Computed values

formula	system	method	remark	result
amorphous SiO2 with 4.1 OH per nm²	reaction O-H* + MoO2Cl2 → O-MoO2Cl* + HCl at a full inhibitor layer of butylphosphonic acid (bound by BuPO3H2 + OH* → PC4H10O3* + H2O; 3.4 per nm²), less one molecule per cell,, 1.45 nm² cell, gas at 10 Pa	transition-state theory on r2SCAN+rVV10	not checked against measurements; an unconfirmed saddle; one patch of a glass that a learned potential made; the separated products may be too high; the slab has a lower form; with estimated vibrations	log10 of the net rate per site in s⁻¹, ignoring competing reactions (250 °C) 0.5; log10 of the net rate per site in s⁻¹, ignoring competing reactions (400 °C) 0.4; log10 of the net rate per site in s⁻¹, ignoring competing reactions (550 °C) 0.3
amorphous Si3N4 with surface densities of 4.3 NH2 and 4.3 NH per nm²	reaction [C5HF6O2]* + Ru(EtCp)2 → EtCp* + [C5HF6O2]Ru(EtCp) (Ru(EtCp)2 = bis(ethylcyclopentadienyl)ruthenium) at a full inhibitor layer of hexafluoroacetylacetone (enol) (bound by Hhfac + NH2* → C5HO2F6* + NH3; 1.7 per nm²), 1.16 nm² cell, gas at 10 Pa	transition-state theory on r2SCAN+rVV10	not checked against measurements; from a constrained structure, not a true saddle; its edge-sharing tetrahedra may be unusually reactive; one patch of a glass that a learned potential made; the final products' energy is unknown; the slab has a lower form; with estimated vibrations	log10 of the net rate per site in s⁻¹, ignoring competing reactions (150 °C) -54.9; log10 of the net rate per site in s⁻¹, ignoring competing reactions (250 °C) -44.7; log10 of the net rate per site in s⁻¹, ignoring competing reactions (350 °C) -37.8
a-HfO2 slab with 6.7 surface OH per nm²	reaction [C5H13O2Si]* + Ru(tmm)(CO)3 → [C5H13O2Si]Ru(tmm)(CO)2* + CO (Ru(tmm)(CO)3 = tricarbonyl(trimethylenemethane)ruthenium) at a full inhibitor layer of trimethoxy(propyl)silane (bound by Si(nPr)(OMe)3 + H* → SiC5H13O2* + CH4O; 2.5 per nm²), 1.19 nm² cell, gas at 10 Pa	transition-state theory on r2SCAN+rVV10	not checked against measurements; one patch of a glass that a learned potential made; with estimated vibrations	log10 of the net rate per site in s⁻¹, ignoring competing reactions (150 °C) -16.9; log10 of the net rate per site in s⁻¹, ignoring competing reactions (250 °C) -13.8; log10 of the net rate per site in s⁻¹, ignoring competing reactions (350 °C) -11.6
bare Co(0001)	reaction Ru(tmm)(CO)3 → Ru(tmm)(CO)2* + CO* (Ru(tmm)(CO)3 = tricarbonyl(trimethylenemethane)ruthenium) at a full inhibitor layer of bis(dimethylamino)dimethylsilane (bound by SiMe2(NMe2)2 → SiC6H17N2* + ½ H2; 0.7 per nm²), 1.47 nm² cell, gas at 10 Pa	transition-state theory on r2SCAN+rVV10	not checked against measurements; from a constrained structure, not a true saddle; the product can fall back, so it assumes a further step that takes 1 s; with estimated vibrations	log10 of the net rate per site in s⁻¹, ignoring competing reactions (150 °C) 4.1; log10 of the net rate per site in s⁻¹, ignoring competing reactions (250 °C) 3.6; log10 of the net rate per site in s⁻¹, ignoring competing reactions (350 °C) 2.9
clean molybdenum (110) surface	reaction Ru(tmm)(CO)3 → C7H5O3Ru* + H* (by C-H scission; Ru(tmm)(CO)3 = tricarbonyl(trimethylenemethane)ruthenium) at a full inhibitor layer of aniline (bound by aniline → C6H6N* + ½ H2; 2.6 per nm²), 1.54 nm² cell, gas at 10 Pa	transition-state theory on optB88-vdW//r2SCAN+rVV10	not checked against measurements; assumes that the H is carried off; the inhibitors move aside, over an unknown barrier; with estimated vibrations	log10 of the net rate per site in s⁻¹, ignoring competing reactions (150 °C) -25.7; log10 of the net rate per site in s⁻¹, ignoring competing reactions (250 °C) -21.4; log10 of the net rate per site in s⁻¹, ignoring competing reactions (350 °C) -18.4
a-InGaZnO4 slab with 6.9 surface OH per nm²	reaction [C4H9S]* + Ru(EtCp)2 → EtCp* + [C4H9S]Ru(EtCp) (Ru(EtCp)2 = bis(ethylcyclopentadienyl)ruthenium) at a full inhibitor layer of butanethiol (bound by BuSH + OH* → C4H9S* + H2O; 5.2 per nm²), 1.16 nm² cell, gas at 10 Pa	transition-state theory on optB88-vdW//r2SCAN+rVV10	not checked against measurements; from a constrained structure, not a true saddle; one patch of a glass that a learned potential made; the final products' energy is unknown; the slab has a lower form; with estimated vibrations	log10 of the net rate per site in s⁻¹, ignoring competing reactions (150 °C) -29.1; log10 of the net rate per site in s⁻¹, ignoring competing reactions (250 °C) -23.8; log10 of the net rate per site in s⁻¹, ignoring competing reactions (350 °C) -20.3
clean ruthenium (0001) surface	reaction RuO4 → RuO3* + O* at a full inhibitor layer of 1,3-dimethylimidazol-2-ylidene (bound by IMe → C5H7N2* + ½ H2; 3.8 per nm²), less one molecule per cell,, 1.57 nm² cell, gas at 10 Pa	transition-state theory on rev-vdW-DF2//r2SCAN+rVV10	not checked against measurements; a structure isn't fully relaxed; from a constrained structure, not a true saddle; its electronic state is in doubt; other bonds change too; with estimated vibrations	log10 of the net rate per site in s⁻¹, ignoring competing reactions (150 °C) 4.3; log10 of the net rate per site in s⁻¹, ignoring competing reactions (250 °C) 4.3; log10 of the net rate per site in s⁻¹, ignoring competing reactions (350 °C) 4.2
clean copper (111) surface	reaction [C4H4N]* + HfCp(NMe2)3 → NMe2* + [C4H4N]Hf(C5H5)(NMe2)2* (HfCp(NMe2)3 = (cyclopentadienyl)tris(dimethylamido)hafnium) at a full inhibitor layer of pyrrole (bound by pyrrole → C4H4N* + ½ H2; 4.0 per nm²), 1.48 nm² cell, gas at 10 Pa	transition-state theory on optB88-vdW//r2SCAN+rVV10	not checked against measurements; a surface atom is drawn up, over an unknown barrier; from a constrained structure, not a true saddle; the product can fall back, so it assumes a further step that takes 1 s; with estimated vibrations	log10 of the net rate per site in s⁻¹, ignoring competing reactions (150 °C) -10.2; log10 of the net rate per site in s⁻¹, ignoring competing reactions (250 °C) -11.2; log10 of the net rate per site in s⁻¹, ignoring competing reactions (350 °C) -11.9